DFT results

Cu2KSe2 [I4/mmm, no. 139] by PW91 => density of states within about 0.2 eV of the Fermi energy 0.512 states/eV per atom
BaO6PbSn2 [P4/mmm, no. 123] by PBEsol => lowest q = 0 optical phonon frequency ν_opt (minus sign if imaginary) -82.88 cm-1, average high-frequency dielectric constant 5.429
rutile O2W by PBE => lowest q = 0 optical phonon frequency ν_opt (minus sign if imaginary) 144.4 cm-1
Ge2PbSiTe5 [P3m1, no. 156] by MS2 (remark: doubtful) => density of states within about 0.2 eV of the Fermi energy 0.403 states/eV per atom
Cu2GaAlO4 [P-3m1] by PBEsol => electron band mass 0.53 m₀
ordered Ba0.5Ca0.5ZrO3 [P4/mmm, no. 123], on the lattice of SrCaZr2O6 by r²SCAN => electron band mass 0.51 m₀
CdSnSe2 [P4mm], on the lattice of CdSnS2 by LDA => density of states within about 0.2 eV of the Fermi energy 0.362 states/eV per atom, average band velocity magnitude at E_F 4.670 10⁵ m/s
VGa3 [Pm-3n], at 10 GPa by PBEsol (remark: not the ground state; doubtful) => atomic volume 14 Å3/atom
MgTiNi [P6222] by PBE => net magnetic moment μ 0.3 μ_B/atom
CuPt-ordered InAs0.5Sb0.5 by PBE+D3(BJ) (remark: doubtful: it includes the strain energy of another functional's geometry) => formation energy -0.1 eV/atom
AgIn [R-3m] by PET-OMat-S (machine-learned potential) => atomic volume 21 Å3/atom
AgCl2Cu [P3m1, no. 156], +2.4% biaxial strain in the (0001) plane by r²SCAN => computed smallest direct gap 0.604 eV